Computed values

Compound  Case  Theory  Remark  Bond length between adsorbate Cl and surface Cu [angstrom]  Height relative to the topmost heavy atom of the surface before adsorption [angstrom]
bare Cu2O(111) surface  Cl atom (bonded to Cu of the surface) of reacted SiMe3Cl (split into C3H9Si (on Cu and O) and Cl (on Cu)), adsorbed at an areal density of 0.81/nm²  r²SCAN+rVV10  another termination may be more stable; the surface is metastable, as it has a lower form; includes a rearrangement of the slab; other products may be lower  2.10  1.3